Formula & Symmetry & Case & lab value & Theory & Remark & Result \\
\hline
2H-zinc selenide & - & - & band gap = 2.8 eV (wurtzite) & MS2 & - & calculated largest energy gap near the Fermi level 1.727 eV; calculated energy gap between occupied and unoccupied states 1.727 eV \\
cobalt aluminide (CoAl) & No. 166 & - & - & GGA-PBEsol & - & V/N 12.0 Å3/atom \\
hexagonal close-packed iridium & - & Mn on a lattice site, x_Mn = 6.25% & - & r²SCAN & - & near-Fermi-level density of states (DOS, window half-width ≈ 0.4 eV) 1.094 states/eV per atom; spin polarization P close to the Fermi level 3.24 %; net spin magnetization integrated over the cell 3.056 μB; largest local spin magnetic moment μ$_{spin}$ 3.680 μB \\
GeSi$_{2}$N$_{4}$ & No. 6 & neutral Ge monovacancy (site 1 of 2), calculated in a cell of 28 atoms & - & GGA-PBEsol & - & net spin magnetization integrated over the cell 4 μB; largest local spin magnetic moment μ$_{spin}$ 0.681 μB \\
3R-tungsten disulfide & No. 160 & free-standing 2D crystal, 2-layer slab & - & r²SCAN+D3(BJ) & - & average nearest-neighbor distance 2.405 angstrom; thickness t measured between outermost atomic centres 9.347 angstrom; mean interlayer distance 6.225 angstrom \\
Ca$_{3}$AsSb & No. 25 & -1% biaxial strain in the (001) plane, indexed on the ordered cell & - & HSE06 & - & calculated largest energy gap near the Fermi level 1.328 eV; calculated energy gap between occupied and unoccupied states 1.328 eV \\
AlB$_{2}$N$_{3}$ & No. 8 & (0 1 0)-oriented surface, d$_{slab}$ = 5.3 Å & - & HSE06@PBE & - & calculated energy gap 3.74 eV \\
SrAg2Sn2 & I4/mmm & (100) surface, 6.9 Å film & - & LDA & doubtful & near-Fermi-level density of states (DOS, window half-width ≈ 0.2 eV) 0.485 states/eV per atom \\
Bi$_{3}$SbAs$_{2}$Se$_{3}$Te$_{6}$ & - & free-standing 2D crystal & - & LDA & - & calculated energy gap 0.53 eV \\
Ni$_{3}$RuSi$_{8}$ & No. 221 & - & - & r²SCAN & - & V/N 13.4 Å3/atom \\
PdNiSi$_{2}$ & No. 11 & (0 0 1)-oriented surface, d$_{slab}$ = 5.9 Å & - & GGA-PBEsol & - & near-Fermi-level density of states (DOS, window half-width ≈ 0.2 eV) 0.554 states/eV per atom \\
Na$_{2}$TaNbO$_{6}$ & No. 83 & - & - & GGA-PBE & - & ΔE$_{f}$ -2.57 eV/atom \\
As3SbSeTe5 & P1 & P substituting for Te (site 4 of 5), 1 in 15 & - & r²SCAN & doubtful: it includes the strain energy of another functional's geometry & substitution energy E$_{sub}$ 0.81 eV \\
Ga$_{5}$AlN$_{6}$ & No. 156 & As substituting for N (site 6 of 6), site fraction 1/18 & - & LDA & - & calculated largest energy gap near the Fermi level 1.203 eV; calculated energy gap between occupied and unoccupied states 1.203 eV \\
HfZrTi$_{2}$O$_{8}$ & No. 44 & (0 1 0)-oriented surface, d$_{slab}$ = 10.1 Å & - & GGA-PBEsol & - & electron affinity χ 5.30 eV \\
GeSi$_{3}$ & No. 160 & P substituting for Si (next to 3 Ge and 1 Si), biaxially strained by +1.5% in the (0001) plane ({111} in cubic notation), substituted fraction 1/21 & - & mBJ & doubtful: the k-points may have missed a band edge, or a crossing of bands & calculated largest energy gap near the Fermi level 1.119 eV \\
ZrTi$_{3}$S$_{8}$ & No. 8 & - & - & SevenNet-0+D3(BJ) (machine-learned potential) & - & V/N 19.7 Å3/atom \\
CaHfO$_{2}$Te & No. 107 & (1 0 0)-oriented surface, d$_{slab}$ = 7.6 Å & - & GGA-PBE & - & electron affinity χ 1.90 eV \\
InGaNAs & P3m1 & (11-20) surface, 3.7 Å film & - & r²SCAN & - & electron affinity χ 3.76 eV \\
In$_{3}$Al$_{2}$As$_{4}$Sb & No. 1 & Pb substituting for In (site 1 of 3), site fraction 1/9 & - & GGA-PBE & - & calculated energy gap between occupied and unoccupied states 0.000 eV \\
zirconium nitride (ZrN) & No. 194 & (10$\bar{1}$0)-oriented surface, d$_{slab}$ = 11.0 Å & - & LDA & - & near-Fermi-level density of states (DOS, window half-width ≈ 0.2 eV) 0.393 states/eV per atom \\
TiPtSi$_{2}$ & No. 31 & (0 1 0)-oriented surface, d$_{slab}$ = 10.9 Å & - & GGA-PBEsol & - & specific surface energy 1.80 J m⁻² \\
bismuth selenide (Bi$_{2}$Se$_{3}$) & No. 62 & (0 1 0)-oriented surface, d$_{slab}$ = 4.1 Å & - & PET-OMat-S (machine-learned potential) & - & specific surface energy 0.17 J m⁻² \\
CoNiSi$_{4}$ & No. 166 & (11$\bar{2}$0)-oriented surface, d$_{slab}$ = 3.8 Å & - & GGA-PBEsol & - & work function 4.71 eV \\